First-principles data

Compound	Symmetry	Theory	Shear modulus of elasticity [GPa]	Young's modulus of elasticity [GPa]
W<sub>2</sub>TaTi	Fm-3m	r2SCAN meta-GGA	67	184
Sr6Y2ZrN6	P-31m	r2SCAN meta-GGA	19	51
VScN<sub>2</sub>	P6<sub>3</sub>/mmc	r2SCAN meta-GGA	197	477
InMgLa<sub>6</sub>	Fm-3m	r2SCAN meta-GGA	21	52
Cd<sub>2</sub>AsI	I-42d	r2SCAN+rVV10	10	27
Hf<sub>4</sub>LiTe<sub>8</sub>	C2/m	r2SCAN+rVV10	24	58
InNi<sub>2</sub>YO<sub>7</sub>	P4<sub>1</sub>22	r2SCAN+U	115	292
V<sub>5</sub>Zr<sub>3</sub>Si	C2/m	r2SCAN meta-GGA	33	90